First-principles data

| Crystal | Space group | Theory | Result |
|---|---|---|---|
| BiCuF6 | C2/m | r2SCAN+rVV10 | layer ionisation energy 8.52 eV; layer electron affinity 7.50 eV; layer thickness between outermost nuclei 2.58 Å; layer spacing in the crystal 3.75 Å; shortest contact between layers 2.57 Å |
| Tl4SeS | C2/m | r2SCAN+rVV10 | layer ionisation energy 4.78 eV; layer electron affinity 3.29 eV; layer thickness between outermost nuclei 3.58 Å; layer spacing in the crystal 5.71 Å; shortest contact between layers 3.46 Å |
| ScAlPo3 | Ama2 | r2SCAN+rVV10 | layer ionisation energy 4.70 eV; layer electron affinity 4.05 eV; layer thickness between outermost nuclei 8.59 Å; layer spacing in the crystal 11.87 Å; shortest contact between layers 3.97 Å |
| Sc2PuCl6 | C2/m | r2SCAN+rVV10 | layer ionisation energy 4.59 eV; layer electron affinity 4.08 eV; layer thickness between outermost nuclei 3.71 Å; layer strain when freed 0.0 %; layer spacing in the crystal 6.49 Å; shortest contact between layers 3.44 Å |
| NiPtS4 | P2/m | r2SCAN+rVV10 | layer ionisation energy 6.42 eV; layer electron affinity 5.56 eV; layer thickness between outermost nuclei 2.48 Å; layer spacing in the crystal 5.49 Å; shortest contact between layers 3.56 Å |
| BiAlS3 | Ama2 | r2SCAN+rVV10 | layer ionisation energy 6.50 eV; layer electron affinity 3.96 eV; layer thickness between outermost nuclei 7.67 Å; layer spacing in the crystal 10.66 Å; shortest contact between layers 3.60 Å |
| PbAt2 | R-3m | r2SCAN+rVV10 | layer ionisation energy 6.10 eV; layer electron affinity 3.71 eV; layer thickness between outermost nuclei 3.95 Å; layer strain when freed 0.0 %; layer spacing in the crystal 7.31 Å; shortest contact between layers 4.28 Å |
| GdSbI6 | C2 | r2SCAN+rVV10 | layer ionisation energy 6.49 eV; layer electron affinity 4.06 eV; layer net moment 7 μB per formula unit; layer thickness between outermost nuclei 3.52 Å; layer spacing in the crystal 6.95 Å; shortest contact between layers 4.24 Å |
| PtO2 | R-3m | r2SCAN+rVV10 | layer ionisation energy 7.29 eV; layer electron affinity 5.16 eV; layer thickness between outermost nuclei 1.89 Å; layer strain when freed 0.0 %; layer spacing in the crystal 4.83 Å; shortest contact between layers 2.95 Å |
| TeSe2 | R-3m | r2SCAN+rVV10 | layer ionisation energy 5.73 eV; layer electron affinity 5.06 eV; layer thickness between outermost nuclei 3.32 Å; layer strain when freed 0.2 %; layer spacing in the crystal 6.90 Å; shortest contact between layers 3.56 Å |
| Li2HfBr6 | P-31m | r2SCAN+rVV10 | layer ionisation energy 7.61 eV; layer electron affinity 3.84 eV; layer thickness between outermost nuclei 3.02 Å; layer strain when freed 0.3 %; layer spacing in the crystal 6.25 Å; shortest contact between layers 3.87 Å |
| Mn3TeS8 | R-3m | r2SCAN+rVV10 | layer ionisation energy 5.53 eV; layer electron affinity 5.44 eV; layer net moment 9 μB per formula unit; layer thickness between outermost nuclei 2.76 Å; layer strain when freed -0.3 %; layer spacing in the crystal 5.76 Å |
| La2SiAt2 | P-3m1 | r2SCAN+rVV10 | layer ionisation energy 4.93 eV; layer electron affinity 4.41 eV; layer thickness between outermost nuclei 7.72 Å; layer strain when freed 0.0 %; layer spacing in the crystal 11.18 Å; shortest contact between layers 4.32 Å |
| LiPaI4 | C2/m | r2SCAN+rVV10 | layer ionisation energy 4.29 eV; layer electron affinity 3.73 eV; layer net moment 2 μB per formula unit; layer thickness between outermost nuclei 3.87 Å; layer spacing in the crystal 7.11 Å; shortest contact between layers 4.10 Å |
| Tl4LaF7 | C2/m | r2SCAN+rVV10 | layer ionisation energy 5.95 eV; layer electron affinity 1.78 eV; layer thickness between outermost nuclei 5.92 Å; layer spacing in the crystal 6.22 Å; shortest contact between layers 2.86 Å |
| Bi2O3 (bismuth trioxide) | Pbcn | r2SCAN+rVV10 | layer ionisation energy 4.92 eV; layer electron affinity 1.45 eV; layer thickness between outermost nuclei 2.11 Å; layer spacing in the crystal 5.00 Å; shortest contact between layers 3.15 Å |
| AlTe (aluminium monotelluride) | Fmm2 | r2SCAN+rVV10 | layer ionisation energy 5.59 eV; layer electron affinity 3.49 eV; layer thickness between outermost nuclei 5.10 Å; layer spacing in the crystal 8.80 Å; shortest contact between layers 4.23 Å |
| CeSnAsN | R-3m | r2SCAN+rVV10 | layer ionisation energy 5.10 eV; layer electron affinity 4.16 eV; layer thickness between outermost nuclei 10.04 Å; layer strain when freed 0.0 %; layer spacing in the crystal 13.01 Å; shortest contact between layers 3.71 Å |
| NaICl4 (sodium tetrachloroiodate) | C2/c | r2SCAN+rVV10 | layer ionisation energy 7.54 eV; layer electron affinity 4.80 eV; layer thickness between outermost nuclei 5.41 Å; layer spacing in the crystal 7.01 Å; shortest contact between layers 3.50 Å |
| IrF3 (iridium(III) fluoride) | C2/m | r2SCAN+rVV10 | layer ionisation energy 6.95 eV; layer electron affinity 4.57 eV; layer thickness between outermost nuclei 1.99 Å; layer spacing in the crystal 4.23 Å; shortest contact between layers 2.83 Å |
| LiI·2H2O | P-1 | r2SCAN+rVV10 | layer ionisation energy 6.37 eV; layer electron affinity 1.85 eV; layer thickness between outermost nuclei 4.03 Å; layer spacing in the crystal 6.11 Å; shortest contact between layers 2.60 Å |
| TlIn2PaCl8 | P2/m | r2SCAN+rVV10 | layer ionisation energy 6.11 eV; layer electron affinity 5.20 eV; layer thickness between outermost nuclei 3.19 Å; layer spacing in the crystal 5.09 Å; shortest contact between layers 3.35 Å |
| Li3PoO3(OH) | P21/m | r2SCAN+rVV10 | layer ionisation energy 4.96 eV; layer electron affinity 0.74 eV; layer thickness between outermost nuclei 5.31 Å; layer spacing in the crystal 5.74 Å; shortest contact between layers 2.10 Å |
| MnGe3I8 | R-3m | r2SCAN+U+rVV10 | layer ionisation energy 6.03 eV; layer electron affinity 3.44 eV; layer thickness between outermost nuclei 3.52 Å; layer strain when freed 0.0 %; layer spacing in the crystal 6.91 Å; shortest contact between layers 4.18 Å |